At the rev-vdW-DF2 level, the band of the Si-H stretch of SiH2 bonded to Cl and Ge (2 modes per cell) at the reacting site after the step SiH2Cl2(g) → SiH2Cl* + Cl* (at neighbouring atoms of two dimers in one row (bare Ge and bare Ge)) on H/Si(001)-(2×1) (fully covered apart from the reacting sites) (2.4 nm² surface cell) (remark: the product may have lower forms) shows a mean length of the bonds involved in the stretch of 1.496 Å.
At the GGA-PBEsol level, the band of the Si-O stretch of OH bonded to Hf and Si (mixed with the motion of the slab's own bonds; one mode per cell) at the reacting site after the step O-H* + HfCl4 → O-HfCl3* + HCl on α-cristobalite SiO2(101) slab bearing 4.9 single silanols (≡Si-OH) per square nanometer of surface (1.6 nm² surface cell) (remark: the product may have lower forms) shows a mean length of the bonds involved in the stretch of 1.685 Å.
At the rev-vdW-DF2 level, the band of the antisymmetric N-H stretch of weakly hydrogen-bonded NH2 bonded to Si (5 modes per cell) at the reacting site before the step Mo(CO)6 → Mo(CO)5* + CO on β-Si3N4(0001) functionalized with NH2 at 6.0/nm² and NH at 6.0/nm² (1.5 nm² surface cell) shows a mean length of the bonds involved in the stretch of 1.021 Å.
At the rev-vdW-DF2 level, the band of the Mo-Cl stretch of Cl bonded to Mo (one mode per cell) at the reacting site after the step MoO2Cl2 → MoO2Cl* + Cl* on pristine m-HfO2(-111) surface (1.3 nm² surface cell) (remark: the product may have lower forms) shows a mean length of the bonds involved in the stretch of 2.257 Å.
At the r2SCAN+rVV10 level, the band of the Mo-O stretch of O bonded to two Al and Mo (mixed with the skeletal bend at Al bonded to six O; one mode per cell) at the reacting site after the step O-H* + MoOCl4 → O-MoOCl3* + HCl on OH-terminated α-Al2O3(0001) with 15.3 bridging OH nm⁻² (1.4 nm² surface cell) (remark: the product may have lower forms) shows a mean length of the bonds involved in the stretch of 1.877 Å and a Cartesian interatomic force constant along the bond of 17.5 eV/Å².